Calculations on V_O at the 180° domain wall parallel to (100) in the polar orthorhombic Pca2₁ phase of HfO2 (tetragonal order parameter of equal sign on both sides, polar layers in registry, charge q = 0, defect at (0.25, 0.25, 0.25) referred to the nonpolar parent cell, O site (CN 4), 51 Å² of wall per defect, wall moves by O shifting within its tetrahedral cation cage) with HSE06 on r2SCAN+rVV10 geometries (remark: not checked against measurements; the fixed cell favours places midway through a step; depends on the cell's width) yield an Ea for the wall step through the defect, easier direction of 0.305 eV, an Ea for the wall step through the defect, harder direction of 0.337 eV, an overall activation energy for the domain wall to cross the defect, easier direction of 0.383 eV and a highest overall energy barrier for domain-wall motion past the defect in the harder direction of 0.412 eV.